Calculated properties

With HSE06, we obtain for LaIr2B2C (I4/mmm) a mean atomic volume of 13.0 Å^3/atom.
With r2SCAN, we obtain for NiLaSb2 (P4/nmm, No. 129) a mean atomic volume of 24.7 Å^3/atom.